First-principles data

When (V_O + H) near the interface of monolayer MoS₂ with an overlying amorphous Al₂O₃ film (depth in a-Al₂O₃ = 1.5 Å, relative to interface 1) is calculated with HSE06+D3(BJ) (remark: one site in one model; the passivant doesn't stay bonded at the defect; includes a wider rearrangement of the stack; an unsure charge correction; its depth differs with its charge; this method missed its lab check), the transition level above valence band of monolayer MoS2 (+3/+1) is 1.90 eV.